## AgAuIn2 (Amm2)
r2SCAN meta-GGA results
Ag-4d N(EF) per eV per Ag atom: 0.044
Au-5d N(EF) per eV per Au atom: 0.068
In-5s N(EF) per eV per In atom: 0.11
In-5p N(EF) per eV per In atom: 0.34

## ScZrTiIn (P4/nmm)
r2SCAN meta-GGA results
Sc-3d N(EF) per eV per Sc atom: 0.99
Zr-4d N(EF) per eV per Zr atom: 0.74
Ti-3d N(EF) per eV per Ti atom: 1.07
In-5s N(EF) per eV per In atom: 0.017
In-5p N(EF) per eV per In atom: 0.23

## Ca2Bi3 (Pnna)
r2SCAN+rVV10 results
Ca-3d N(EF) per eV per Ca atom: 0.11
Bi-6s N(EF) per eV per Bi atom: 0.025
Bi-6p N(EF) per eV per Bi atom: 0.29

## Zr5RuRh4 (P4/mmm)
r2SCAN meta-GGA results
Zr-4d N(EF) per eV per Zr atom: 0.78
Ru-4d N(EF) per eV per Ru atom: 0.46
Rh-4d N(EF) per eV per Rh atom: 0.73